Task: estimate the PBEsol result for FeBa2O3 (Immm).
Answer: transverse sound velocity vt of the polycrystalline aggregate 2.564 km s⁻¹ and θD^el 335.9 K

Q: What does r²SCAN give for Ba4SbCl5 (Immm)?
A: The effective mass of electrons is 0.48 m0.

Q: What does WC give for hexagonal FeInO3 (at 9 GPa) (remark: not the ground state)?
A: The density of states within about 0.2 eV of the Fermi energy is 0.560 states/eV per atom, the DOS spin polarization near EF is 34.43 % and the maximum spin magnetic moment on a single atom is 3.709 μ_B.

Task: estimate the PBEsol+DMFT result for barium cuprate (Cmmm).
Answer: highest long-lived on-site d-electron moment in the paramagnetic (PM) phase 0.099 μ_B, max. instantaneous d moment 0.673 μ_B and m*/m_band 1.226

Q: What does LDA give for PtSiS (Pca21)?
A: The effective mass of electrons is 0.26 m0.

Task: estimate the PBEsol result for Pd5Ti3 (P4/mmm) ((110) plane strained biaxially by +1.6%, remaining dimensions unchanged).
Answer: min. optical phonon freq. at Γ (imag. as negative) 61.36 cm^-1

Q: What does SCAN give for CaSrI2Br2 (P-1) (remark: doubtful: it includes the strain energy of another functional's geometry)?
A: The heat of formation is -2.22 eV/atom.

Task: estimate the r²SCAN result for CsMgRbF4 (I4mm).
Answer: heat of formation -3.35 eV/atom

Task: estimate the PBEsol result for Sr3Ca3SnS8 (R-3m).
Answer: orientationally averaged effective hole mass (harmonic average) 0.548 m0, VRH shear modulus G 31.12 GPa, modulus of elasticity (Hill average) 77.36 GPa, C11 87.88 GPa and C12 27.72 GPa

Q: What does PBEsol give for ZnWO4 (I41/a) (remark: doubtful: it relaxed to a cell whose proportions differ from the given one's by over 8%)?
A: The calculated minimum direct energy gap is 2.062 eV.

Q: What does HSE06 give for PdSrSb (P-6m2) (+3% [1-100] uniaxial strain, lateral dimensions fixed) (remark: doubtful)?
A: The E_strain is 7.782 meV/atom.

Task: estimate the MS1 result for SnCu4Co (F-43m) (remark: not the ground state; doubtful: the cell isn't fully relaxed).
Answer: total magnetic moment per atom 0.29 μ_B/atom

Task: estimate the PET-MAD-S 1.6 (machine-learned potential) result for Al7P2As2Sb3 (I-4m2).
Answer: heat of formation -0.44 eV/atom

Q: What does r²SCAN+rVV10 give for Mo3SSe3Te2 (P3m1)?
A: The density of states within about 0.2 eV of the Fermi energy is 0.307 states/eV per atom.

Q: What does HSE06+D3(BJ) give for ZnSnSe2 (R3m)?
A: The effective mass of electrons is 0.33 m0.

Task: estimate the TASK result for NbLiSeO6 (R3).
Answer: orientationally averaged effective hole mass (harmonic average) 2.787 m0